[r²SCAN+rVV10] bare Ir(111), Si atom (bonded to O and 3 C) of intact adsorbed SiMe3(OH), coverage 0.98 per nm²: length of the Si–O bond = 1.71 Å, minimum bond distance r_min(Si–C) = 1.85 Å, max. Si-C bond distance = 1.86 Å, z coordinate relative to the highest non-hydrogen atom of the slab without adsorbate = 3.6 Å